{"compound": "CsK2ZnH5", "space_group": "I4/mcm", "method": "r²SCAN", "electrons per atom (filled shells, Cs 5p)": 6.0, "band centre from the valence band top (filled shells, Cs 5p) [eV]": -7.93, "electrons per atom (filled shells, K 3p)": 6.0, "band centre from the valence band top (filled shells, K 3p) [eV]": -13.72, "electrons per atom (filled shells, Zn 3d)": 10, "band centre from the valence band top (filled shells, Zn 3d) [eV]": -5.80}
{"compound": "MoAl", "space_group": "P4/nmm", "method": "r²SCAN", "unscreened plasma energy of free electrons [eV]": 4.59, "least unscreened plasma energy over polarisations [eV]": 3.38, "lowest plasmon [eV]": 19.21, "sunlight absorbed by an opaque piece [%]": 50, "daylight through a 10 nm film [%]": 22, "width of hyperbolic range [eV]": 0.04}
{"compound": "KY2MnO5", "space_group": "Immm", "method": "r2SCAN+U", "largest spin moment within a sphere [μB]": 3.19}
{"compound": "Sc2CuSi2", "space_group": "C2/m", "method": "r²SCAN", "elastic constant (C46) [GPa]": 5.3}
{"compound": "VFe3", "space_group": "Fm-3m", "method": "r²SCAN", "wavelength (dip in reflectance) [nm]": 670, "reflectance (dip in reflectance) [%]": 49}
{"compound": "Ba2AgAuAs2", "space_group": "P-6m2", "method": "r2SCAN+rVV10", "elastic constant (C11) [GPa]": 125, "elastic constant (C12) [GPa]": 43.9, "elastic constant (C13) [GPa]": 29.5, "elastic constant (C33) [GPa]": 77.9, "elastic constant (C44) [GPa]": 31.3}
{"compound": "LiAg2ScF6", "space_group": "P2_1/c", "method": "r2SCAN shifted to the HSE06 gap", "onset of direct absorption at 1 per μm [eV]": 5.21, "computed onset above band gap [eV]": 0.74, "onset of direct absorption at 10 per μm [eV]": 7.03, "direct absorption at 589 nm [per μm]": 0.00, "efficiency of an ideal solar cell 0.5 μm thick by direct absorption [%]": 0.0}
{"compound": "NbInSb", "space_group": "Fddd", "method": "r²SCAN", "mean Bader charge (Nb) [e]": 0.64, "mean Bader charge (In) [e]": -0.08, "mean Bader charge (Sb) [e]": -0.56}
{"compound": "InPuSn2Br8", "space_group": "P-1", "method": "r2SCAN+U", "field gradient Vzz (In) [×10²¹ V/m²]": -2.69, "field gradient's asymmetry (In)": 0.07, "quadrupole coupling size (In) [MHz]": 50.2, "highest NQR line (In) [MHz]": 8.36, "field gradient Vzz (Sn) [×10²¹ V/m²]": -11.1, "field gradient's asymmetry (Sn)": 0.19}
{"compound": "Rb2Tl2HgBr6", "space_group": "C2/m", "method": "r2SCAN+rVV10", "energy above hull [meV/atom]": 69, "cohesive energy [eV/atom]": 2.63, "density [g/cm³]": 5.16, "formation energy with spin-orbit coupling [eV/atom]": -1.137}
{"compound": "BaAlSi", "space_group": "P-6m2", "method": "r²SCAN", "reflectance (450 nm) [%]": 34, "reflectance (550 nm) [%]": 36, "reflectance (633 nm) [%]": 37, "reflectance (650 nm) [%]": 36}
{"compound": "FePd2", "space_group": "I4/mmm", "method": "r²SCAN", "remark": "metallic, and in good metals electrons carry most of the heat", "electronic thermal conductivity by Wiedemann Franz at 300 K (PBEsol) [W/(m K)]": 320, "bulk over shear modulus": 2.84, "longitudinal sound speed [km/s]": 4.98, "transverse sound speed [km/s]": 2.44, "mean sound speed [km/s]": 2.74, "Debye temperature [K]": 337, "minimum lattice thermal conductivity [W/(m K)]": 0.94}
{"compound": "CuZnF6", "space_group": "P-31c", "method": "r²SCAN", "bulk modulus [GPa]": 54}
{"compound": "Y3Mg3PdCuAg", "space_group": "P-6", "method": "r²SCAN", "elastic constant (C11) [GPa]": 89.5, "elastic constant (C12) [GPa]": 43.8, "elastic constant (C13) [GPa]": 61.3, "elastic constant (C33) [GPa]": 81.6, "elastic constant (C44) [GPa]": 33.9}
{"compound": "BiCrGeO6", "space_group": "P4_2nm", "method": "r2SCAN+U", "mean spins with what they induce (Cr) [μB]": 3}
{"compound": "Cs2K2HgAs2", "space_group": "R-3m", "method": "r2SCAN+rVV10", "distance to the next valence band [eV]": 0.31}
{"compound": "Mn3RuPt12", "space_group": "P4/mmm", "method": "r²SCAN", "sizes of spin moments (with spin-orbit coupling, Mn) [μB]": 4.08, "sizes of spin moments (with spin-orbit coupling, Ru) [μB]": 2.01, "net spin moment (with spin-orbit coupling) [μB per formula unit]": 17.28}
{"compound": "ikunolite (Bi4S3)", "space_group": "R-3m", "method": "r2SCAN+rVV10", "interband ε2 (0.5 eV)": 19, "interband ε2 (0.75 eV)": 18, "interband ε2 (1 eV)": 16, "interband ε2 (1.25 eV)": 14, "interband ε2 (1.5 eV)": 13, "interband ε2 (2 eV)": 11}
{"compound": "K2ScAlO4", "space_group": "I-4", "method": "HSE", "computed band gap [eV]": 5.5}
{"compound": "AgAuSn6", "space_group": "R-3", "method": "r²SCAN", "interband ε2 (0.5 eV)": 168, "interband ε2 (0.75 eV)": 118, "interband ε2 (1 eV)": 70, "interband ε2 (1.25 eV)": 51, "interband ε2 (1.5 eV)": 38, "interband ε2 (2 eV)": 21}
{"compound": "TiTa3Ga2C2", "space_group": "P3m1", "method": "r²SCAN", "reflectance (450 nm) [%]": 47, "reflectance (550 nm) [%]": 46, "reflectance (633 nm) [%]": 49, "reflectance (650 nm) [%]": 50}
{"compound": "Ca2GaSn", "space_group": "Amm2", "method": "r²SCAN", "plasma frequency [eV]": 2.58, "rms Fermi velocity [×10⁵ m/s]": 5.16, "resistivity times mean free path [×10⁻¹⁶ Ω m²]": 40.3, "lowest plasma frequency [eV]": 1.35, "highest plasma frequency [eV]": 3.90, "resistivity times mean free path along best axis [×10⁻¹⁶ Ω m²]": 18.4}
{"compound": "Cs3Ho2ScTe6", "space_group": "C2/m", "method": "r2SCAN+rVV10 shifted to the HSE06 gap", "remark": "4f levels left out", "computed onset above band gap [eV]": 0.82, "onset of direct absorption at 10 per μm [eV]": 2.72, "direct absorption at 589 nm [per μm]": 0.00, "efficiency of an ideal solar cell 0.5 μm thick by direct absorption [%]": 7.5}
{"compound": "Y4SbTe3", "space_group": "I4/mmm", "method": "r2SCAN+rVV10", "band centre from the Fermi level (filled shells, Te 5s) [eV]": -12.95, "electrons per atom (filled shells, Te 5p)": 4.5, "band centre from the Fermi level (filled shells, Te 5p) [eV]": -4.65}
{"compound": "CaPt3AuB", "space_group": "P6/mmm", "method": "r²SCAN", "unscreened plasma energy of free electrons [eV]": 4.65, "least unscreened plasma energy over polarisations [eV]": 3.50, "plasmonic quality −ε1/ε2 at 633 nm": 0.26, "sunlight absorbed by an opaque piece [%]": 39, "daylight through a 10 nm film [%]": 27, "width of hyperbolic range [eV]": 0.00}
{"compound": "Ag3InF6", "space_group": "R-3c", "method": "r2SCAN shifted to the HSE06 gap", "refractive index at 589 nm (across c)": 1.65, "refractive index at 589 nm (along c)": 1.64}
{"compound": "Fe2CrO5", "space_group": "C2/c", "method": "r2SCAN+U", "bulk modulus [GPa]": 204}
{"compound": "Ce3MnBi5", "space_group": "P6_3/mcm", "method": "r2SCAN+rVV10", "field gradient Vzz (Mn) [×10²¹ V/m²]": 0.42, "field gradient's asymmetry (Mn)": 0.00, "quadrupole coupling size (Mn) [MHz]": 3.35, "highest NQR line (Mn) [MHz]": 1.00}
{"compound": "ferroelectric SrBi2Ta2O9", "method": "r2SCAN + SOC", "valence spin splitting [meV]": 1, "conduction spin splitting [meV]": 6, "conduction spin splitting coefficient α [eV Å]": 0.27}
{"compound": "TmPt2Si", "space_group": "Pnma", "method": "r²SCAN", "resistivity times mean free path along worst axis [×10⁻¹⁶ Ω m²]": 35.9}
{"compound": "BaRuIn4", "space_group": "Pmma", "method": "r²SCAN", "quadrupole coupling size (Ru) [MHz]": 19.3, "highest NQR line (Ru) [MHz]": 5.39}
{"compound": "Sr2Pd3ZnSb4", "space_group": "P-4m2", "method": "r²SCAN", "quadrupole coupling size (Zn) [MHz]": 3.50, "highest NQR line (Zn) [MHz]": 1.05}